With r2SCAN+rVV10, we obtain for single K atom on freestanding monolayer 1H-WSe₂ with a V_W defect (where it lands from above, in a periodic sheet of 80 atoms) an energy of the highest occupied state referenced to the atom-side vacuum level of -4.14 eV and a LUMO energy referenced to vacuum at the atom-bearing face of -3.79 eV.

Calculations on one Hf atom on free-standing monolayer 1T-PtSe2 with one Se vacancy in the upper face (where it lands from above, in a periodic sheet of 47 atoms) with HSE06+rVV10 on r2SCAN+rVV10 geometries yield an energy of the highest occupied state referenced to the atom-side vacuum level of -5.70 eV and a LUMO energy referenced to vacuum at the atom-bearing face of -3.98 eV.